Computed values

Crystal	Space group	Theory	Elastic Debye temperature [K]
CsGaBr6	P1	DFT-r2SCAN	79.20